Simulation summary

Compound & Space group & System & Functional & Remark & Result \\
\hline
V$_{12}$PtAl$_3$ & Pmmm & (010) slab, V$_4$Al$_2$-terminated, with 2 V beneath and, on the other side, terminated by 2 V, with V$_4$PtAl beneath & DFT (r2SCAN) & - & mean surface energy 2.40 J/m²; mean tensile surface stress averaged over directions 2.1 N/m \\
AgMo$_3$O$_6$(PO$_4$)$_2$ & P2$_1$/m & (10$\bar{1}$) slab, terminated by Ag (out of AgMo), with 2 O, Mo, O, O, O, O, Mo (out of AgMo) and P beneath & r²SCAN+U & - & empty surface states below conduction bottom 0.31 eV; tensile surface stress averaged over directions -0.2 N/m \\
palladium selenite & P2$_1$/m & Cl replacing O ($\mathrm{Cl_{O}}$), 4f position, fractional coordinates 0.3, 0.54, 0.29 & hybrid DFT (HSE06) & further charges may be stable & transition level above valence band (+1/0) 1.22 eV; transition level below conduction band (+1/0) 1.62 eV \\
double perovskite Ba$_2$DySbO$_6$ & - & H at an interstitial site ($\mathrm{H_{i}}$) & hybrid DFT (HSE06) & 4f levels left out & transition level above valence band (+1/-1) 4.09 eV; transition level below conduction band (+1/-1) 1.54 eV \\
BaAgBi & P6$_3$/mmc & (0001) slab, terminated by half a layer of Ba, with AgBi beneath & r²SCAN+rVV10 & - & work function 1.41 eV \\
chalcopyrite cadmium silicon arsenide & I$\bar{4}$2d & (110) slab, As-terminated, with CdSi beneath, from the bulk band edges & DFT (r2SCAN) & - & ionization potential 5.13 eV \\
V$_{0.75}$Mo$_{0.25}$O$_2$ & P4$_2$/mnm & substitutionally disordered alloy & r²SCAN+U & - & volume 10.3 Å³ per atom \\
La$_6$Ni$_2$Pd & Immm & neutral Ni vacancy defect ($\mathrm{Vac_{Ni}}$), Wyckoff position 4g (0, 0.13, 0), Ni-rich limit & DFT (r2SCAN) & - & defect formation energy 0.99 eV \\
Ca$_3$Zr$_2$O$_7$ & Cmcm & (511) slab, terminated by 5 O, with 2 O beneath & DFT (r2SCAN) & - & filled surface states above valence top 0.92 eV; tensile surface stress averaged over directions 0.6 N/m \\
inverse perovskite Sr$_3$GeO & Pnma & Li replacing Sr ($\mathrm{Li_{Sr}}$), 8d site (0.22, 0.03, 0.72) & DD-RSH-CAM & - & transition level above valence band (0/-1) 0.00 eV; transition level below conduction band (0/-1) 0.66 eV \\
FeCo3Al2 & P4/mmm & (100) surface, ending in half a plane of FeAl2 over 3 Co & DFT (r2SCAN) & - & surface energy 2.89 J/m² \\
PdTe2 & Cmc21 & - & r²SCAN+rVV10 & - & states at Fermi level with spin-orbit coupling 0.49 per eV per atom \\